Task: estimate the TASK on r2SCAN geometries result for GaSb (F-43m) with a substitutional tin concentration of 1.1×10²¹ cm⁻³ (6.25% of the gallium sublattice) (neutral dopants in a periodic supercell, lattice constants fixed at the undoped r2SCAN+rVV10 values, without SOC) (remark: not checked against measurements; the sampled k-points may miss some valleys).
Answer: penetration of the Fermi level into the conduction band 0.612 eV

Q: What does HISS give for substitutional F on the O site in amorphous In-Zn-O (In:Zn = 5:1) (remark: a learned potential made the glass; not checked against measurements; the sites that gave a value needn't be typical; some of the neutral vacancies are shallow in r2SCAN, and may ionise in a larger cell)?
A: The standard deviation over sites of the Fermi level, counted upwards from the conduction band minimum, at which the ion takes two electrons and parts into a neutral O vacancy and a distant ion (charge +1) is 0.48 eV.

Task: estimate the PBE0-D3(BJ) on r2SCAN+rVV10 geometries result for the reaction Si-Si + HCl → Si-Cl + H-Si of one molecule with one Si-Si bond in amorphous Si40O70 (SiOₓ, x = 1.75) (at one 2.35 Å bond selected for low transition-state energy, attacked Si coordinated by 3 O and 1 Si, leaving Si by 3 O and 1 Si, its other bonds at 105°, 112° and 116° to the breaking bond) (remark: not checked against measurements; the glass is a bond-switching model).
Answer: energy of the molecular precursor state relative to the gas-phase molecule plus the empty glass -0.45 eV

Task: estimate the DFT (r2SCAN) result for GaSb (space group F-43m) doped with 5.5×10²⁰ cm⁻³ Pb occupying 3.12% of the Ga sublattice (neutral dopants in a periodic supercell, lattice constants fixed at the undoped r2SCAN+rVV10 values, without SOC) (remark: not checked against measurements).
Answer: calculated energy gap of the pure host crystal 0.506 eV

Task: estimate the r2SCAN+rVV10 result for a Si atom (bonded to 2 H and 2 N, and to 4 Mo of the surface) of intact adsorbed SiH2(NEt2)2 on clean Mo(110) surface (at a coverage of 0.65/nm²) (remark: at best metastable, as a reacted form is lower).
Answer: distance from Si to its nearest bonded H neighbour 1.67 Å, longest Si–H bond length 1.68 Å, silicon–nitrogen bond length 1.81 Å, length of the shortest bond from silicon to surface molybdenum 2.49 Å, max. Si-Mo bond length (adsorbate-substrate) 2.89 Å and height h above the top non-H atom of the adsorbate-free slab 1.9 Å

Q: What does PBEsol on HSE06+D3(BJ) geometries give for an O dangling bond (backed by one Hf) with Cl in place of the O (charge 0; 1.2 Å into the amorphous HfO2 from the interface; nearest its centre are Cl at 0.0 Å, Hf at 2.4 Å and O at 3.0 Å) in a stack of amorphous HfO2 on single-layer WSe2 (remark: atoms' shifts narrowly missed their lab check; one small model of the interface)?
A: The defect-induced ΔEB(O 1s) (initial state, one atom 3.8 Å from the defect center, lower of 2 distinct values there) is -0.05 eV, the initial-state contribution to the defect-induced O 1s binding-energy shift ΔEB of an individual atom 3.8 Å from the defect center (algebraically higher of 2 distinct shifts at that distance) is 0.02 eV and the defect-induced initial-state Hf 4f core-level shift for one atom 4.2 Å from the defect center is -0.04 eV.

Task: estimate the BEEF-vdW on rev-vdW-DF2 geometries result for an ordered monolayer of the phosphonic acid C2H7O3P (R-PO(OH)2 → RPO3H* + H*, R = ethyl, H* on a surface anion) on bare (10-10)-oriented GaN surface (3.04 molecules/nm², 1 per cell) (remark: not checked against measurements; protons moved, so the layer isn't quite the equation's product).
Answer: grafting energy per molecule from the vapour onto the ungrafted surface (favourable when negative) -4.96 eV

Task: estimate the ωB97X-D3(BJ) result for the gas-phase ligand exchange Cu(hfac)(cod) + BH3 → CuH(cod) + BH2OC(CF3)(CHC(CF3)(O)) (cod: 1,5-cyclooctadiene, hfac: hexafluoroacetylacetonate).
Answer: r(Cu–O) of the reacting bond in the first reactant 1.99 Å, Mayer bond order of the first reactant's reacting copper–oxygen bond 0.80, net charge on the Cu atom in reactant 1 by Hirshfeld partitioning 0.42 e, bond distance d(B–H) (reactant 2, reacting bond) 1.20 Å, Mayer bond index for the B-H bond that reacts in the second reactant 0.98 and Hirshfeld (stockholder) charge of boron in the second reactant 0.18 e

Q: What does optB86b-vdW on r2SCAN geometries give for vacancy-mediated migration of sodium in columbium carbide (Fm-3m) (Nb sublattice, paired with V_Nb, rich limits at the elemental references or the onset of spontaneous vacancy formation, other compounds not considered) (remark: the same calculation in r2SCAN missed its lab check; an upper bound; diffusion in real samples may be far faster)?
A: The diffusion activation energy at the equilibrium vacancy concentration under Nb-rich conditions is 8.12 eV and the diffusion activation energy at the equilibrium vacancy concentration under C-rich conditions is 7.99 eV.

Q: What does r2SCAN molecular dynamics give for one impact of a neutral 25 eV Ar atom on clean Ge(100)-p(2×2) with buckled dimers (incident along the surface normal, on a trajectory passing 1.00 Å from the Ge atom 1.6 Å below the top and 1.57 Å from the Ge atom 3.0 Å below the top, substrate at 0 K) (remark: not checked against measurements; not converged with the k-mesh; one trajectory, not a mean)?
A: The number of the slab's original bonds that stay broken between surviving atoms after relaxing is 6 and the count of newly formed bonds among the remaining slab atoms after relaxation is 10.

Task: estimate the r2SCAN+rVV10 result for an antiparallel bilayer of GaSe-type AlSe with its upper layer shifted 5/12 of the cell's long diagonal from AbbA AccA stacking (sites lettered from the bottom, anions in capitals, AbbA BaaB is at 1/3) (remark: not checked against measurements).
Answer: ΔE w.r.t. AbbA BaaB stacking 7.01 meV per unit cell and vertical separation between the closest atomic planes of neighboring layers 3.436 Å

Q: What does G0W0@ωB97X-D3(BJ)//ωB97X-D3(BJ) give for gaseous CHI3 (name: triiodomethane) (remark: not checked against measurements)?
A: The BE of occupied level 8 (levels counted from the highest, degeneracies grouped) is 21.6 eV and the BE of occupied level 9 (levels counted from the highest, degeneracies grouped) is 24.9 eV.

Task: estimate the r2SCAN on PBEsol geometries result for randomly placed Ti atoms on Zr sites in zirconium(III) nitride (Fm-3m) (24% of Zr sites, equivalent to 12.0 per 100 total lattice sites).
Answer: N(EF) 0.35 states/(eV atom)

Q: What does DFT (r2SCAN) give for a vacancy–phosphorus defect pair (V(N)–P(Si)) in β-trisilicon tetranitride (N sublattice position coordinated by 3 Si atoms, mean separation 1.74 Å, total spin magnetization 0 μB (charge state +2), 1 μB (charge state +1)) (remark: one charge is never the lowest (negative U); this method missed its lab check)?
A: The (2+/+) thermodynamic transition level above the valence band edge is 1.25 eV and the (2+/+) thermodynamic transition level below the conduction band edge is 3.73 eV.

Task: estimate the DFT (PBEsol) result for Mo at the (221)[1-10] Σ9 STGB of fcc Rh (areal solute density 1.15 atoms/nm²) (remark: the same calculation in r2SCAN missed its lab check).
Answer: segregation energy at the most favorable segregation site, referenced to the lowest-energy bulk Rh site (negative means segregation is favorable) -0.16 eV

Q: What does DFT (r2SCAN) give for a Zn atom (bonded to 5 O at 1.99 to 2.18 Å) in amorphous In-Zn oxide (In:Zn = 1:2) (defect-free, quenched sample 5) (remark: such values missed their lab check; a learned potential made the glass)?
A: The zinc-67 quadrupolar coupling C_Q is 14.2 MHz and the η (EFG) is 0.24.